| compound | space group | theory | result |
|---|---|---|---|
| SrNiZr₂N₄ | Cmcm | DFT-r2SCAN | Ni 3d PDOS per atom integrated over occupied states 8.4; occupied Ni 3d band center relative to the Fermi level -3.01 eV; Zr 4d PDOS per atom integrated over occupied states 2.2; occupied Zr 4d band center relative to the Fermi level -3.84 eV; N 2p PDOS per atom integrated over occupied states 4.3; occupied N 2p band center relative to the Fermi level -3.60 eV |
| Zr₃FeIr₂ | Cmmm | DFT-r2SCAN | Zr 4d PDOS per atom integrated over occupied states 3.0; occupied Zr 4d band center relative to the Fermi level -2.95 eV; Fe 3d PDOS per atom integrated over occupied states 6.9; occupied Fe 3d band center relative to the Fermi level -1.83 eV; Ir 5d PDOS per atom integrated over occupied states 8.0; occupied Ir 5d band center relative to the Fermi level -3.50 eV |
| C₁₀H₂₀F₂N₂O₂Si₂ | P2₁/c | r2SCAN+rVV10 | C 2p PDOS per atom integrated over occupied states 3.0; centre of gravity of the occupied C 2p states with respect to the top of the valence band -3.87 eV; O 2p PDOS per atom integrated over occupied states 4.6; centre of gravity of the occupied O 2p states with respect to the top of the valence band -3.18 eV; F 2p PDOS per atom integrated over occupied states 5.7; centre of gravity of the occupied F 2p states with respect to the top of the valence band -3.51 eV |
| C₁₈H₃₀N₄O₈S₂ | P1̄ | r2SCAN+rVV10 | N 2p PDOS per atom integrated over occupied states 3.3; centre of gravity of the occupied N 2p states with respect to the top of the valence band -5.68 eV; S 3p PDOS per atom integrated over occupied states 2.7; centre of gravity of the occupied S 3p states with respect to the top of the valence band -4.75 eV |
| Gd₂O₂IBr | P4mm | r2SCAN+rVV10 | Gd 5d PDOS per atom integrated over occupied states 1.3; centre of gravity of the occupied Gd 5d states with respect to the top of the valence band -3.02 eV; Gd 4f PDOS per atom integrated over occupied states 7.1; centre of gravity of the occupied Gd 4f states with respect to the top of the valence band -3.33 eV; O 2p PDOS per atom integrated over occupied states 4.8; centre of gravity of the occupied O 2p states with respect to the top of the valence band -2.69 eV |
| CuAl2-type Zr₂Rh | - | DFT-r2SCAN | Zr 4d PDOS per atom integrated over occupied states 3.0; occupied Zr 4d band center relative to the Fermi level -1.74 eV; Rh 4d PDOS per atom integrated over occupied states 8.3; occupied Rh 4d band center relative to the Fermi level -3.14 eV |
| KMg₃Pd(AsO₄)₃ | C2/c | DFT-r2SCAN | K 3p PDOS per atom integrated over occupied states 6.0; centre of gravity of the occupied K 3p states with respect to the top of the valence band -12.95 eV; Pd 4d PDOS per atom integrated over occupied states 8.6; centre of gravity of the occupied Pd 4d states with respect to the top of the valence band -2.00 eV; As 4s PDOS per atom integrated over occupied states 0.5; centre of gravity of the occupied As 4s states with respect to the top of the valence band -10.13 eV |
| In₇Ga₂ | P3̄1m | DFT-r2SCAN | Ga 4p PDOS per atom integrated over occupied states 1.9; occupied Ga 4p band center relative to the Fermi level -3.21 eV |
| Ba4InGe3 | Pmm2 | DFT-r2SCAN | Ge 4s PDOS per atom integrated over occupied states 1.6; occupied Ge 4s band center relative to the Fermi level -7.89 eV; Ge 4p PDOS per atom integrated over occupied states 3.6; occupied Ge 4p band center relative to the Fermi level -1.74 eV |
| Pd7InSi2 | I4/mmm | DFT-r2SCAN | Pd 4d PDOS per atom integrated over occupied states 9.3; occupied Pd 4d band center relative to the Fermi level -3.43 eV; In 5s PDOS per atom integrated over occupied states 1.2; occupied In 5s band center relative to the Fermi level -6.12 eV; In 5p PDOS per atom integrated over occupied states 2.0; occupied In 5p band center relative to the Fermi level -3.68 eV |
| Hf₃TiSi₄ | Pm | DFT-r2SCAN | Hf 5d PDOS per atom integrated over occupied states 3.4; occupied Hf 5d band center relative to the Fermi level -2.77 eV; Ti 3d PDOS per atom integrated over occupied states 3.0; occupied Ti 3d band center relative to the Fermi level -1.95 eV; Si 3p PDOS per atom integrated over occupied states 2.9; occupied Si 3p band center relative to the Fermi level -4.11 eV |
| Y₈Si₃Te₃S | R3̄m | r2SCAN+rVV10 | Y 4d PDOS per atom integrated over occupied states 2.0; occupied Y 4d band center relative to the Fermi level -2.59 eV; Si 3p PDOS per atom integrated over occupied states 3.3; occupied Si 3p band center relative to the Fermi level -1.83 eV; Te 5s PDOS per atom integrated over occupied states 1.6; occupied Te 5s band center relative to the Fermi level -12.25 eV |
| Ag3AuSn6 | P21/c | DFT-r2SCAN | Sn 5p PDOS per atom integrated over occupied states 2.6; occupied Sn 5p band center relative to the Fermi level -3.10 eV |
| Ti₆AgSb₂ | P6̄2m | DFT-r2SCAN | Sb 5p PDOS per atom integrated over occupied states 3.8; occupied Sb 5p band center relative to the Fermi level -3.85 eV |
| CsK₂AgCl₄ | Cmcm | r2SCAN+rVV10 | Cs 5p PDOS per atom integrated over occupied states 6.0; centre of gravity of the occupied Cs 5p states with respect to the top of the valence band -6.76 eV; K 3p PDOS per atom integrated over occupied states 6.0; centre of gravity of the occupied K 3p states with respect to the top of the valence band -11.58 eV; Ag 4d PDOS per atom integrated over occupied states 9.9; centre of gravity of the occupied Ag 4d states with respect to the top of the valence band -1.60 eV |
| Na₃Ba₂PaTe₆ | C2/m | r2SCAN+rVV10 | Ba 5p PDOS per atom integrated over occupied states 6.0; centre of gravity of the occupied Ba 5p states with respect to the top of the valence band -12.64 eV; Pa 6d PDOS per atom integrated over occupied states 2.8; Pa 5f PDOS per atom integrated over occupied states 1.7; centre of gravity of the occupied Pa 5f states with respect to the top of the valence band -0.72 eV; Te 5s PDOS per atom integrated over occupied states 1.8 |
| NiRhSe4 | P2/m | r2SCAN+rVV10 | Ni 3d PDOS per atom integrated over occupied states 8.6; occupied Ni 3d band center relative to the Fermi level -2.56 eV; Rh 4d PDOS per atom integrated over occupied states 7.9; occupied Rh 4d band center relative to the Fermi level -2.68 eV; Se 4p PDOS per atom integrated over occupied states 4.3; occupied Se 4p band center relative to the Fermi level -3.46 eV |
| Ag8Au4Ge | Pm | DFT-r2SCAN | Ge 4p PDOS per atom integrated over occupied states 3.0; occupied Ge 4p band center relative to the Fermi level -3.82 eV |
| Zn3AsI2Cl | Pm | r2SCAN+rVV10 | I 5p PDOS per atom integrated over occupied states 5.5; centre of gravity of the occupied I 5p states with respect to the top of the valence band -2.73 eV; Cl 3p PDOS per atom integrated over occupied states 5.7; centre of gravity of the occupied Cl 3p states with respect to the top of the valence band -4.04 eV |
| YbPd₂As₂ | I4/mmm | DFT-r2SCAN | Yb 5d PDOS per atom integrated over occupied states 1.7; Yb 4f PDOS per atom integrated over occupied states 13.8; occupied Yb 4f band center relative to the Fermi level -0.35 eV; Pd 4d PDOS per atom integrated over occupied states 9.3; occupied Pd 4d band center relative to the Fermi level -3.47 eV; As 4s PDOS per atom integrated over occupied states 1.5 |
| BaLa2CrN4 | Cmcm | DFT-r2SCAN | Ba 5p PDOS per atom integrated over occupied states 5.9; occupied Ba 5p band center relative to the Fermi level -13.60 eV; La 5d PDOS per atom integrated over occupied states 1.5; occupied La 5d band center relative to the Fermi level -2.84 eV; La 4f PDOS per atom integrated over occupied states 0.2; occupied La 4f band center relative to the Fermi level -2.25 eV |
| Pt₃Sn₂ | Cmcm | DFT-r2SCAN | Pt 5d PDOS per atom integrated over occupied states 9.1; occupied Pt 5d band center relative to the Fermi level -3.51 eV; Sn 5s PDOS per atom integrated over occupied states 1.4; occupied Sn 5s band center relative to the Fermi level -8.09 eV; Sn 5p PDOS per atom integrated over occupied states 2.5; occupied Sn 5p band center relative to the Fermi level -4.22 eV |
| PdAg₂Au₃ | Fddd | DFT-r2SCAN | Pd 4d PDOS per atom integrated over occupied states 9.5; occupied Pd 4d band center relative to the Fermi level -2.04 eV; Ag 4d PDOS per atom integrated over occupied states 9.9; occupied Ag 4d band center relative to the Fermi level -4.48 eV; Au 5d PDOS per atom integrated over occupied states 9.8; occupied Au 5d band center relative to the Fermi level -4.23 eV |
| YMg₂Ga₃ | P3̄m1 | DFT-r2SCAN | Y 4d PDOS per atom integrated over occupied states 2.4; occupied Y 4d band center relative to the Fermi level -2.54 eV; Ga 4s PDOS per atom integrated over occupied states 1.4; occupied Ga 4s band center relative to the Fermi level -6.20 eV; Ga 4p PDOS per atom integrated over occupied states 2.5; occupied Ga 4p band center relative to the Fermi level -2.64 eV |